MoW2TaAs4 [Amm2] was studied in OFR2, where its formation energy per atom equals -0.17 eV per atom.
Within LAK, AlAgSeTe [Cc] is found to have a formation energy per atom of -0.58 eV per atom.
RhIrLa2 [Fm-3m] was studied in vdW-DF-cx (remark: doubtful: it includes the strain energy of another functional's geometry), where its formation energy per atom equals -0.56 eV per atom.
Within hybrid DFT (HSE06), Ba4PBiO [I4mm] is found to have a formation energy per atom of -1.59 eV per atom.
Within vdW-DF3-opt1, InAg5 [P-62m] is found to have a formation energy per atom of -0.04 eV per atom.
Within RPA@r²SCAN, NiPtMo2 [Pmm2] is found to have a formation energy per atom of -0.18 eV per atom.
Within mBEEF, Ca2SrNSb [P4/mmm] is found to have a formation energy per atom of -1.11 eV per atom.
Within RPA@r²SCAN, TiV2 [Fd-3m] is found to have a formation energy per atom of 0.10 eV per atom.
Al2GaPN2 [P3m1] was studied in MS2 (remark: doubtful: it includes the strain energy of another functional's geometry), where its formation energy per atom equals -0.80 eV per atom.
Sn5Si [P-62m] was studied in DFT (r2SCAN), where its formation energy per atom equals 0.41 eV per atom.
Zr2Lu3N4 [P-3m1] was studied in DFT (r2SCAN), where its formation energy per atom equals -1.78 eV per atom.
Within DFT (r2SCAN), Ag3VS3Se [R3m] is found to have a formation energy per atom of -0.47 eV per atom.